Computed values

Compound	System	Method	Remark	Mean distance from B to 2 N neighbours (for the defect's B) [Å]	Mean distance from Li to 3 N neighbours (for the defect's Li) [Å]
aluminum nitride (AlN)	complex of a substitutional boron impurity at the aluminum site and a substitutional lithium impurity at the aluminum site, charge state -1, C1 symmetry	PBEsol at r2SCAN's lattice	further local modes may be missing	1.613	1.962